Simulation summary

Crystal; Space group; System; Functional; Result
BaZnF4; Cmc21; Y on Ba's site; hybrid DFT (HSE06); "transition level (+/-) above E_v 5.62 eV; transition level (+/-) below E_c 1.52 eV"
Ba6SrZr(BO3)6; #148; Sr vacancy; hybrid DFT (HSE06); "transition level (0/2-) above E_v 1.10 eV; transition level (0/2-) below E_c 4.77 eV"